Calculated properties

According to LAK with a full core hole on r2SCAN geometries, the O atom (of those within 4 Å) whose 1s level changes most at an O vacancy (charge 0) in amorphous InGaZnO4 of low density (5.53 g/cm³) (remark: such values missed their lab check; a learned potential made the glass; some sites may ionize in a larger cell; some sites include a lasting rearrangement of the glass) has a change in centroid energy of an atom's O K-edge absorption on introducing the defect, average of 32 sites of 0.02 eV, an O K-edge XANES centroid shift vs. the same atom without the defect (min of 32 sites) of -0.28 eV, an O K-edge XANES centroid shift vs. the same atom without the defect (max of 32 sites) of 0.36 eV, a spread (1 s.d.) of the shift in the centre of gravity of the O K-edge absorption among 32 sites of 0.18 eV, a site-averaged oxygen K-edge X-ray absorption centroid shift (5 sites bonded to 2 gallium and 1 zinc atoms, each referenced to the same atom without the defect) of 0.08 eV and a site-averaged oxygen K-edge X-ray absorption centroid shift (5 sites bonded to 2 indium and 1 gallium atoms, each referenced to the same atom without the defect) of 0.02 eV.

At the LAK with a full core hole on r2SCAN geometries level, a hydroxyl's O at interstitial H (charge +1) in amorphous phase of In-Ga-Zn-O with 2:2:1 cation stoichiometry (remark: such values missed their lab check; a learned potential made the glass; some sites include a lasting rearrangement of the glass) shows a change in centroid energy of an atom's O K-edge absorption on introducing the defect, average of 33 sites of 0.95 eV, an O K-edge XANES centroid shift vs. the same atom without the defect (min of 33 sites) of 0.65 eV, an O K-edge XANES centroid shift vs. the same atom without the defect (max of 33 sites) of 1.39 eV, a spread (1 s.d.) of the shift in the centre of gravity of the O K-edge absorption among 33 sites of 0.19 eV and a centroid shift of the O K-edge X-ray absorption, same atom with versus without the defect, mean over 3 sites bonded to 2 Ga of 1.12 eV.

At the r2SCAN with a full core hole level, the O atom (of those within 4 Å) whose 1s level changes most at an O vacancy (charge +2) in amorphous In-Ga-Zn oxide (In:Ga:Zn = 1:2:1) (remark: such values missed their lab check; a learned potential made the glass; some sites aren't minima in HSE06; some sites include a lasting rearrangement of the glass) shows a change in centroid energy of an atom's O K-edge absorption on introducing the defect, average of 34 sites of -0.13 eV, an O K-edge XANES centroid shift vs. the same atom without the defect (min of 34 sites) of -0.63 eV, an O K-edge XANES centroid shift vs. the same atom without the defect (max of 34 sites) of 0.83 eV, a spread (1 s.d.) of the shift in the centre of gravity of the O K-edge absorption among 34 sites of 0.30 eV, a site-averaged oxygen K-edge X-ray absorption centroid shift (6 sites bonded to 2 gallium and 1 zinc atoms, each referenced to the same atom without the defect) of -0.08 eV and a site-averaged oxygen K-edge X-ray absorption centroid shift (3 sites bonded to 2 gallium and 2 zinc atoms, each referenced to the same atom without the defect) of -0.37 eV.